Simulation summary

A Zn atom (bonded to 4 O; 2.10 Å from the defect) at an O vacancy holding one H (charge +1; as H on metal; the missing O was bonded to 4 Zn; nearest metals Zn at 1.9 Å, Zn at 2.0 Å, Zn at 2.1 Å, Zn at 2.1 Å and Zn at 3.5 Å) in amorphous In-Zn-O with In:Zn = 1:5 was studied in LAK on r²SCAN geometries (remark: such values missed their lab check; a learned potential made the glass), where its QCC C_Q for Zn-67 equals 19.9 MHz.
A Zn atom (bonded to 4 O at 1.90 to 2.05 Å) in amorphous Ga-Zn-O with Ga:Zn = 1:5 (defect-free, melt-quenched sample 5) was studied in r²SCAN with semicore states (remark: such values missed their lab check; a learned potential made the glass), where its QCC C_Q for Zn-67 equals 25.3 MHz.
Within r2SCAN, a Zn atom (with a share of the trapped electrons; neighbours O at 1.94, 2.02 and 2.04 Å; nearest metal Zn at 2.69 Å; 1.44 Å from the defect) at an O vacancy with one H 3.0 Å away (charge -1; as H on metal; the missing O was bonded to 1 In and 3 Zn; the metals nearest to the vacant site are Zn at 1.4 Å, Zn at 1.5 Å, In at 2.1 Å, Zn at 2.5 Å and Zn at 3.2 Å) in amorphous In-Zn-O with In:Zn = 1:3 (remark: such values missed their lab check; a learned potential made the glass; it may ionize in a larger cell; metals trap two of the electrons, and in HSE06 such forms are almost never as stable as charge +1) is found to have a QCC C_Q for Zn-67 of -11.6 MHz and a quadrupolar asymmetry of 0.21.
A Zn atom (bonded to 5 O; to 4 O without the defect; 2.42 Å from the defect) at interstitial H (charge -1; as a hydroxyl; nearest metals Zn at 2.2 Å, Zn at 2.4 Å, Zn at 2.4 Å, Zn at 2.5 Å and Zn at 2.6 Å) in amorphous Ga-Zn-O with Ga:Zn = 1:2 was studied in HSE06 on r²SCAN geometries (remark: such values missed their lab check; a learned potential made the glass; metals trap two of the electrons, and in HSE06 such forms are almost never as stable as charge +1; includes a lasting rearrangement of the glass), where its QCC C_Q for Zn-67 equals 16.4 MHz.
Within r²SCAN with semicore states, a Zn atom (bonded to 4 O at 1.97 to 2.05 Å) in amorphous In-Ga-Zn oxide (In:Ga:Zn = 2:1:3) (defect-free, quenched sample 5) (remark: such values missed their lab check; a learned potential made the glass) is found to have a QCC C_Q for Zn-67 of -11.6 MHz.
A Zn atom (bonded to 4 O; 3.80 Å from the defect) at an O vacancy (charge +2; the missing O was bonded to 3 Ga; nearest metals Ga at 1.8 Å, Ga at 1.8 Å, Ga at 2.3 Å, Zn at 3.3 Å and Zn at 3.4 Å) in amorphous Ga-Zn-O with Ga:Zn = 1:1 was studied in r2SCAN (remark: such values missed their lab check; a learned potential made the glass; includes a lasting rearrangement of the glass), where its QCC C_Q for Zn-67 equals 12.4 MHz and its quadrupolar asymmetry equals 0.71.